Calculated properties

r²SCAN+rVV10 gives SnAg2BaTe4 in I222 a density of 6.09 g/cm³, an energy above competing phases of 32 meV/atom, a cohesive energy of 3.39 eV/atom and a states at Fermi level of 0.03 per eV per atom. r²SCAN predicts that BiZr3 in Pm-3m has a density of 8.72 g/cm³, a cohesive energy of 5.08 eV/atom and a states at Fermi level of 1.334 per eV per atom. PBE gives Fe4TaSc in P-3m1 a density of 9.14 g/cm³, an energy above competing phases of 20 meV/atom, a cohesive energy of 5.55 eV/atom and a states at Fermi level of 1.01 per eV per atom. r²SCAN+rVV10 predicts that Au3NaCs2As2 in R-3m has a density of 7.47 g/cm³ and a cohesive energy of 3.05 eV/atom. r²SCAN+rVV10 gives AlTl3F6 in R-3 a density of 7.48 g/cm³, an energy above competing phases of -15 meV/atom and a cohesive energy of 4.36 eV/atom. r²SCAN predicts that FeYGeSi in Cmcm has a density of 5.99 g/cm³, a cohesive energy of 4.91 eV/atom and a states at Fermi level of 0.273 per eV per atom. r²SCAN predicts that PdIr5Hf2 in P4/mmm has a density of 19.24 g/cm³, an energy above competing phases of 35 meV/atom, a cohesive energy of 7.37 eV/atom and a states at Fermi level of 0.59 per eV per atom. r²SCAN gives Sm2MnRu2RhSi4 in C222 a density of 7.66 g/cm³, an energy above competing phases of 14 meV/atom and a states at Fermi level of 0.34 per eV per atom. r²SCAN+U gives Ba2Fe2O5 in P4/mmm a density of 6.00 g/cm³. r²SCAN predicts that Mg2BaN2 in P-3m1 has a density of 4.52 g/cm³ and a cohesive energy of 3.75 eV/atom. r²SCAN gives Ga2Co3Fe12Th2 in R-3m a density of 8.94 g/cm³, an energy above competing phases of 138 meV/atom, a cohesive energy of 4.69 eV/atom and a states at Fermi level of 0.59 per eV per atom. r²SCAN predicts that MgSn(BO3)2 in R-3 has a density of 4.52 g/cm³, an energy above competing phases of -30 meV/atom and a cohesive energy of 5.96 eV/atom. PBE gives Lu4La2O9 in C2/m a density of 8.58 g/cm³, an energy above competing phases of 61 meV/atom and a cohesive energy of 6.98 eV/atom. Experiment gives BiYTe3 (Bi2Te2S type, R-3m) a density of 6.78 g/cm³ (directly measured density). PBE predicts that BiYTe3 in R3m has a density of 6.27 g/cm³, an energy above competing phases of 27 meV/atom and a cohesive energy of 3.61 eV/atom. As measured, ZnCaOS (hexagonal, P63mc) has a density of 3.66 g/cm³ (calculated from lattice parameters). r²SCAN gives ZnCaOS in P3m1 a density of 3.69 g/cm³. r²SCAN gives wurtzite-derived BeCN2 a density of 3.32 g/cm³, an energy above competing phases of 66 meV/atom and a cohesive energy of 5.72 eV/atom. PBE gives ZrAg2Cs2Te4 in P42/mcm a density of 5.20 g/cm³, an energy above competing phases of -56 meV/atom and a cohesive energy of 3.30 eV/atom. r²SCAN predicts that PbSn3O4 in P4/nmm has a density of 6.89 g/cm³, an energy above competing phases of 78 meV/atom and a cohesive energy of 4.32 eV/atom. r²SCAN predicts that elpasolite-type N2H8NaInF6 has a density of 3.04 g/cm³, an energy above competing phases of 2 meV/atom and a cohesive energy of 3.65 eV/atom. r²SCAN+rVV10 gives Cs3CuO3 in C2/m a density of 5.41 g/cm³, an energy above competing phases of 77 meV/atom and a cohesive energy of 3.29 eV/atom. r²SCAN gives Na2MnSO4F2 in C2221 a density of 3.25 g/cm³, an energy above competing phases of 43 meV/atom and a cohesive energy of 4.35 eV/atom. r²SCAN gives Nb3Li4O6F3 in P-62m (ISPIN = 1) a density of 4.31 g/cm³ and a cohesive energy of 5.60 eV/atom. r²SCAN+rVV10 gives ordered TlI0.75Br0.25 in Im-3m a density of 7.52 g/cm³, an energy above competing phases of 18 meV/atom and a cohesive energy of 2.67 eV/atom. r²SCAN gives TaAc2LiO6 in I4/m a density of 9.26 g/cm³, an energy above competing phases of 7 meV/atom and a cohesive energy of 6.75 eV/atom. PBE predicts that MnCaLi2F6 in R3 has a density of 2.85 g/cm³, an energy above competing phases of 40 meV/atom and a cohesive energy of 4.61 eV/atom. r²SCAN+rVV10 gives Ba2GeP2 in P21/c a density of 4.62 g/cm³, an energy above competing phases of -33 meV/atom and a cohesive energy of 4.19 eV/atom. PBE predicts that MgYbTm2 in Fm-3m has a density of 7.79 g/cm³, an energy above competing phases of 57 meV/atom and a states at Fermi level of 0.81 per eV per atom. PBE predicts that IrB in Pm-3m has a density of 16.46 g/cm³, an energy above competing phases of 371 meV/atom, a cohesive energy of 6.64 eV/atom and a states at Fermi level of 0.17 per eV per atom. r²SCAN predicts that OsMn6Ge in Fm-3m has a density of 8.87 g/cm³, a cohesive energy of 4.00 eV/atom and a states at Fermi level of 0.69 per eV per atom. PBE predicts that CaCs2H4 in I4/mmm has a density of 3.09 g/cm³, an energy above competing phases of -4 meV/atom and a cohesive energy of 2.11 eV/atom. r²SCAN+U predicts that CuCrF6 in R-3 has a density of 4.31 g/cm³ and an energy above competing phases of -18 meV/atom. When V2O5 (Pmmn) is measured, the cohesive energy is 5.6292 eV per atom (0 K). When V2O5 (rhombic, Pmmn) is measured, the density is 3.357 g/cm³ (291 K). r²SCAN predicts that V2O5 in C2/m has a density of 3.14 g/cm³, an energy above competing phases of 31 meV/atom and a cohesive energy of 5.81 eV/atom.